1. CoNi7 (Fm-3m, cubic), biaxially strained by -1.5% in the (001) plane, cell otherwise fixed: MACE-MPA-0 (machine-learned potential) strain-induced change in total energy 7.753 meV/atom, average of the two in-plane principal stresses (tension taken as positive) -7.925 GPa
2. Mo2FeB2 (P4/mbm, tetragonal), biaxially strained by +2.4% in the (110) plane, cell otherwise fixed: r²SCAN reflectance (589 nm) 55.68 %, optical constant n at 589 nm 3.364, k at 589 nm 3.364, optical constant n at 193 nm 1.786, k at 193 nm 2.546